First-principles data

amorphous InGaZnO4 of low density (5.24 g/cm³), In atom (bonded to 6 O; 3.47 Å from the defect) at an O vacancy holding one H (charge +1; as H on metal; the missing O was bonded to 1 Ga and 2 Zn; nearest metals Ga at 1.9 Å, Zn at 2.1 Å, Zn at 2.2 Å, Zn at 3.0 Å and Ga at 3.0 Å) / HSE06 on r2SCAN geometries (remark: such values missed their lab check, which had only other elements; a learned potential made the glass; includes a lasting rearrangement of the glass) / quadrupole coupling constant C_Q of ¹¹⁵In 315 MHz